First-principles data

| crystal | space group | case | theory | density of states within about 0.4 eV of the Fermi level [states/eV per atom] |
|---|---|---|---|---|
| CaMg8Cu4 | C2/m | neutral H interstitial, 26-atom cell | TM | 0.410 |